Calculated properties

Ba5Sr3Ca2Zn2 [I4mm], I4mm order with 29% unlike pairs by PET-OMat-S (machine-learned potential) -> energy relative to the Imm2 order 4.005 meV/atom
Cu₂SnTe₃ [#9], Cc site ordering by PET-OMat-S (machine-learned potential) -> energy relative to the Imm2 order 0.641 meV/atom
W₂SSe₃ [#8] by LAK (remark: doubtful: it includes the strain energy of another functional's geometry) -> energy relative to the Imm2 order -1.253 meV/atom
La₄Pt₂Pd₂As₃P [#5] by HSE06 (remark: doubtful: it includes the strain energy of another functional's geometry) -> energy relative to the Imm2 order -5.951 meV/atom
Hg₃S₂Te [#8] by mBEEF (remark: doubtful: it includes the strain energy of another functional's geometry) -> energy relative to the Imm2 order 0.014 meV/atom
Ag₃Pd₅ [#8] by HSE06 (remark: doubtful: it includes the strain energy of another functional's geometry) -> energy relative to the Imm2 order -1.579 meV/atom
Pb4Se3Te [Cmmm] by vdW-DF3-opt1 (remark: doubtful: it includes the strain energy of another functional's geometry) -> energy relative to the Imm2 order -8.624 meV/atom